Simulation summary

We ran DFT-HSE06 on the (11-20) surface of corundum-type indium sulfide (9.9 Å film) and found that its ionization potential (IP) is 6.84 eV.

We ran PBEsol+SOC on the point defect Fe_Pt in tetragonal K3PtH5 [P4/mbm] (1 in 4) and found that its total magnetization of the cell is 1.999 μB, its maximum site-projected spin moment is 1.971 μB and its max. abs. orbital moment on a single atom is 0.156 μB.

We ran r2SCAN+D3(BJ) on Ti substituting for Nb in PdNb2S6 [C2/m] (1 in 6) and found that its energy of substitution is -0.11 eV.

When the point defect Cd_In (next to 2 As and 2 Sb) in monoclinic In3GaAs3Sb [Pm] (1 in 12) is calculated with DFT-PBEsol, the energy of substitution is 0.51 eV.

We ran DFT (LDA) on the (10-10) surface of trigonal KRhTe2 [P-3m1] (17.7 Å film) and found that its ionization potential (IP) is 4.14 eV.

We ran DFT-HSE06 on the (11-20) surface of hexagonal Ni6In2SnSb [P-6m2] (4.1 Å film) and found that its E_vac − EF is 4.42 eV.

We ran DFT-r2SCAN on the point defect Sn_Ga (next to 1 P and 3 Sb) in trigonal Ga8P3As2Sb3 [P3m1] (1 in 24) and found that its unit-cell parameter a is 4.084 Å, its lattice parameter c is 26.93 Å, its mean dopant–neighbour distance over the 4 closest atoms is 2.687 Å and its ΔV_atom/V_atom is 1.359 %.

We ran HISS on the (1 0 0) surface of monoclinic In5GaP6 [C2] (12.3 Å film) and found that its ionization potential (IP) is 5.85 eV.

We ran HSE03 on the (1 0 1) surface of tetragonal Sc2Ge [P4/nmm] (10.6 Å film) and found that its mean density of states in a window of roughly ±0.2 eV centred on EF is 0.855 states/eV per atom.

We ran HISS on monoclinic Fe2AgS3 [P2_1/c] and found that its maximum site-projected spin moment is 3.072 μB.

We ran DFT-HSE06 on I substituting for Se (next to 4 In) in MgMnIn4Se8 [R3m] (1 in 16) (remark: not the ground state) and found that its total magnetization of the cell is 9.297 μB and its maximum site-projected spin moment is 4.560 μB.

We ran r2SCAN+rVV10 on the (010) surface of MgCu2SnSe4 [Pmn21] (14.0 Å film) and found that its E_vac − EF is 5.26 eV.